Cd2Pb2S5Sn (11-20) surface in R3m, t_film = 8.0 Å by HSE03 => electron affinity 3.3 eV
MoSSe in Cm, sheet, 1 layer by r²SCAN+D3(BJ) => cleavage energy Ecl 0.4 J/m^2
ordered W0.5Mo0.5S2 in P-6m2, neutral vacancy on the molybdenum sublattice, 24-atom simulation cell, +2% equibiaxial strain parallel to (0001) by PBE+D3(BJ) (remark: doubtful: the moment doesn't fit the electron count, so bands are partly filled on this k-mesh) => total spin moment ms of the cell 1.81 μ_B, max. atomic spin moment ms 0.259 μ_B
NbO8Si2Y in I-4, nitrogen atom occupying an oxygen lattice site (site 1 of 2), 1 in every 16 substituted by DFT (PBEsol) => substitutional energy 4.7 eV
Li2Fe2PAs in P4mm, C substituting for P, 1 in 4 by DFT (PBE) => a-axis lattice constant 3.705 Å, c 6.011 Å, mean distance between the dopant and its 4 nearest neighbours 1.877 Å, ΔV_atom/V_atom -1.484 %
AlNi, (110) surface slab, approx. thickness 14 Å, Fe instead of the outermost Al by DFT-LDA => magnetization M 0.5 μB/atom
ordered Mg0.75Zn0.25O in C2/m, neutral zinc on the magnesium site (site 1 of 2), 32-site supercell, all Δμ = 0 relative to the elemental phases by PET-OMat-S+D3(BJ) (machine-learned potential) => defect formation energy 3.0 eV
BeO6Zn5 in P31m by MACE-MPA-0 (machine-learned potential) => B0 135 GPa
Cu3Au-type Pt3Ti, zinc atom occupying a platinum lattice site, 1 in every 24 substituted by DFT (PBEsol) (remark: doubtful) => near-Fermi-level density of states (DOS, window half-width ≈ 0.4 eV) 0.615 states/eV per atom
AlInO3 in R3m by DFT (PBE) => a-axis lattice constant 3.276 Å, c 18.14 Å, volumetric mass density 5.609 g cm⁻³, mean nearest-neighbor separation 1.957 Å, minimum atomic pair distance r_min 1.891 Å
TiNbRu4Al2 in R-3m, neutral Ru-on-Nb antisite, 32-atom cell by DFT (PBE) (remark: doubtful) => near-Fermi-level density of states (DOS, window half-width ≈ 0.4 eV) 0.569 states/eV per atom
AgCuInPd in P3m1 by PET-OMat-S (machine-learned potential) => C44 37.30 GPa, Poisson's ratio (Voigt–Reuss–Hill average) 0.379, polycrystalline longitudinal elastic wave velocity vl 3.608 km s⁻¹, polycrystalline transverse sound velocity 1.591 km s⁻¹, Debye temperature derived from elastic moduli 207.0 K